{"formula": "amorphous In-Ga oxide (In:Ga = 1:2)", "case": "O atom (bonded to 3 In and 1 Ga; 3.99 Å from the defect) at interstitial H (charge -1; as a hydroxyl; nearest metals In at 2.5 Å, In at 2.5 Å, Ga at 2.5 Å, Ga at 2.6 Å and In at 2.6 Å)", "xc": "LAK on r2SCAN geometries", "remark": "such values missed their lab check; a learned potential made the glass; metals trap two of the electrons, and in HSE06 such forms are almost never as stable as charge +1", "¹⁷O NMR quadrupolar coupling parameter C_Q [MHz]": 1.53}
{"formula": "amorphous In-Ga-Zn oxide (In:Ga:Zn = 2:1:3)", "case": "O atom (bonded to 2 In, 1 Ga and 1 Zn; 3.07 Å from the defect) at an O vacancy holding one H (charge +1; as H on metal; the missing O was bonded to 2 In and 2 Zn; nearest metals Zn at 2.0 Å, In at 2.3 Å, In at 2.3 Å, Zn at 3.0 Å and Zn at 3.1 Å)", "xc": "DFT-r2SCAN", "remark": "such values missed their lab check; a learned potential made the glass", "¹⁷O NMR quadrupolar coupling parameter C_Q [MHz]": -2.85, "asymmetry parameter η of the electric field gradient tensor": 0.67}
{"formula": "amorphous gallium-zinc oxide (1:1 Ga:Zn)", "case": "O atom (bonded to 1 Ga and 2 Zn; 3.76 Å from the defect) at interstitial H (charge -1; as H on metal; nearest metals Zn at 1.7 Å, Ga at 1.8 Å, Zn at 3.1 Å, Zn at 3.2 Å and Ga at 3.2 Å)", "xc": "DFT-r2SCAN", "remark": "such values missed their lab check; a learned potential made the glass; usually not the lowest form at this charge", "¹⁷O NMR quadrupolar coupling parameter C_Q [MHz]": 4.14, "asymmetry parameter η of the electric field gradient tensor": 0.38}
{"formula": "amorphous indium-gallium oxide (2:1 In:Ga)", "case": "O atom (of a hydroxyl; neighbours Ga at 1.87 Å (which has 5 O), In at 2.16 Å (6 O); H at 0.994 Å; 0.99 Å from the defect) at interstitial H (charge -1; as a hydroxyl; nearest metals Ga at 2.4 Å, In at 2.6 Å, Ga at 2.8 Å, In at 3.0 Å and In at 3.1 Å)", "xc": "LAK on r2SCAN geometries", "remark": "such values missed their lab check; a learned potential made the glass; metals trap two of the electrons, and in HSE06 such forms are almost never as stable as charge +1", "¹⁷O NMR quadrupolar coupling parameter C_Q [MHz]": -5.19, "asymmetry parameter η of the electric field gradient tensor": 0.73}
{"formula": "amorphous gallium-zinc oxide (5:1 Ga:Zn)", "case": "O atom (bonded to 2 Ga and 2 Zn; 2.93 Å from the defect) at an O vacancy holding two H (charge +2; as one H on metal and a hydroxyl; the missing O was bonded to 3 Ga; nearest metals Ga at 1.8 Å, Ga at 1.8 Å, Ga at 2.5 Å, Ga at 3.3 Å and Ga at 3.4 Å)", "xc": "DFT-r2SCAN", "remark": "such values missed their lab check; a learned potential made the glass", "¹⁷O NMR quadrupolar coupling parameter C_Q [MHz]": 3.86, "asymmetry parameter η of the electric field gradient tensor": 0.55}
{"formula": "a-In2O3", "case": "O atom (bonded to 4 In; 2.77 Å from the defect) at interstitial H (charge +1; as a hydroxyl; nearest metals In at 2.5 Å, In at 2.6 Å, In at 2.6 Å, In at 3.0 Å and In at 3.4 Å)", "xc": "HSE06 on r2SCAN geometries", "remark": "such values missed their lab check; a learned potential made the glass", "¹⁷O NMR quadrupolar coupling parameter C_Q [MHz]": 4.60}
{"formula": "amorphous In-Zn oxide (In:Zn = 5:1)", "case": "O atom (bonded to 4 In; 3.07 Å from the defect) at an O vacancy (charge +2; the missing O was bonded to 3 In; nearest metals In at 2.1 Å, In at 2.1 Å, In at 2.7 Å, Zn at 3.0 Å and In at 3.8 Å)", "xc": "HSE06 on r2SCAN geometries", "remark": "such values missed their lab check; a learned potential made the glass", "¹⁷O NMR quadrupolar coupling parameter C_Q [MHz]": -2.58}
{"formula": "amorphous Ga-Zn oxide (Ga:Zn = 1:5)", "case": "O atom (bonded to 4 Zn; 2.93 Å from the defect) at an O vacancy (charge 0; the missing O was bonded to 4 Zn; nearest metals Zn at 1.3 Å, Zn at 1.7 Å, Zn at 1.8 Å, Zn at 2.9 Å and Zn at 3.5 Å)", "xc": "HSE06 on r2SCAN geometries", "remark": "such values missed their lab check; a learned potential made the glass", "¹⁷O NMR quadrupolar coupling parameter C_Q [MHz]": 1.10}